LAK gives MgZr$_2$Rh [P4mm] (pressurized to 3 GPa) a volume of 20 Å³/atom.